Br1 Cl1 In2, 2D form, +2% biaxial strain in its plane | PBEsol (remark: doubtful) | electron affinity: 2.79 eV
BiTeCl (bismuth tellurochloride), 2D form | PBE+D3 (remark: doubtful) | electron affinity: 4.14 eV
WSSe, sheet, +1.5% biaxial strain in its plane | PBE (remark: doubtful) | electron affinity: 4.33 eV
Mo1 S4 W1, 2D form, +2% biaxial strain in its plane | HSE06@PBE | electron affinity: 4.06 eV
CoCl2 (cobalt chloride), 2D form, +0.5% uniaxial strain in its plane, at right angles to a shortest lattice vector | r²SCAN | electron affinity: 5.42 eV
ZrSSe, sheet, on the lattice of SnSSe | RPBE (remark: doubtful) | electron affinity: 5.01 eV
BN (boron nitride), 2D form, -0.75% biaxial strain in its plane | r²SCAN | electron affinity: 0.80 eV
Sc2 Se1 Te2, 2D form, +2% uniaxial strain in its plane, at right angles to a shortest lattice vector | HSE06 | electron affinity: 4.31 eV
InS (indium monosulfide), 2D form | HSE06@PBE | electron affinity: 4.43 eV
Ge1 Sb2 Se1 Te3, 2D form, -0.5% uniaxial strain along a shortest lattice vector | LDA (remark: doubtful) | electron affinity: 4.94 eV
O1 S1 Sn2, 2D form, -2% biaxial strain in its plane | SCAN (remark: doubtful) | electron affinity: 3.59 eV
Hf1 O3 Te1 Zr1, 2D form, -1% uniaxial strain along a shortest lattice vector | MS2 (remark: doubtful) | electron affinity: 4.08 eV
SnS2 (tin disulfide), 2D form, +1.5% biaxial strain in its plane | PBE+D3(BJ) | electron affinity: 5.25 eV
Ga4TeSSe2, sheet | HSE06@PBE (remark: doubtful) | electron affinity: 3.71 eV
Pb2 S1 Se1, 2D form, +1% biaxial strain in its plane | HSE06@PBE | electron affinity: 2.85 eV
Sb2 Se1 Te2, 2D form | HSE06@PBE (remark: doubtful) | electron affinity: 4.03 eV
GeO, sheet | PW91 | electron affinity: 3.02 eV
SnPbSSe, sheet | LAK (remark: doubtful) | electron affinity: 2.25 eV
S2 Se2 Si1 Sn1, 2D form, +1.2% biaxial strain in its plane | HSE06@PBE (remark: doubtful) | electron affinity: 5.37 eV
Mn2AsPS6, sheet, +1.5% biaxial strain in its plane | SCAN (remark: doubtful) | electron affinity: 5.61 eV
HfSe2 (hafnium diselenide), 2D form | PBE0@PBE | electron affinity: 4.31 eV
MoCl3 (molybdenum trichloride), 2D form, +2.4% biaxial strain in its plane | PBEsol | electron affinity: 4.86 eV
Mg1 Mn1 S1 Se1, 2D form | r²SCAN (remark: not the ground state; doubtful) | electron affinity: 4.10 eV
Pt3 S1 Se4 Te1, 2D form, -0.8% uniaxial strain along a shortest lattice vector | SCAN (remark: doubtful) | electron affinity: 4.57 eV